First-principles data

r2SCAN gives Sr2Rh3Zn (space group R-3m) (on the lattice of La2Rh3Zn) a resistivity at 300 K of 49 μΩ cm.

PET-OMat-S (machine-learned potential) gives W2AlRh (space group Pmm2) a formation energy of -0.1 eV/atom.

AM05 gives MgHfIr2 (space group Fm-3m) a formation energy of -0.8 eV/atom.

MACE-MPA-0 (machine-learned potential) gives Mg4Se3O (space group P-43m) (remark: without LO-TO splitting) a highest zone-center phonon of 384 cm-1.

optB88-vdW gives BaAg2Si2 (space group I4/mmm) ((110) biaxial strain, ε∥ = +2%, ε⊥ = 0) a density of states within about 0.2 eV of the Fermi level of 0.378 states/eV per atom, an energy relative to the unstrained cell of 7.921 meV/atom and a mean in-plane stress, positive in tension of 2.804 GPa.

PBEsol+SOC predicts that MgMoF6 (space group R-3) has a density of states within about 0.2 eV of the Fermi level of 0.838 states/eV per atom, a largest spin moment on one atom of 1.680 μB and a largest orbital moment on one atom, in size of 0.267 μB.

r2SCAN gives Na2CaGeCl6 (space group R3) (at a pressure of 0.5 GPa) a static dielectric constant of 13.

PBEsol gives Ba6Se3TeS2 (space group C2/m) a formation energy of -2.0 eV/atom.

r²SCAN+rVV10 predicts that Tl2Pb2S3 (space group C2/m) ((001) plane strained biaxially by +1%) has a longest distance from Tl to its first shell of neighbours of 3.268 Å and a strain normal to the (001) plane of -0.858 %.

PET-OMat-S (machine-learned potential) predicts that In5Al3P4Sb4 (space group R3m) has a lowest optical phonon at the zone centre (negative if imaginary) of 21.73 cm⁻¹.

TM predicts that Pd2In3 (space group P-3m1) (-2.4% uniaxial deformation along [0001]) has a volume of 19 Å³/atom.

optB88-vdW predicts that Mg2TaN3 (space group Cmc21) (remark: doubtful: it includes the strain energy of another functional's geometry) has an energy relative to the C2/c structure of 33.37 meV/atom.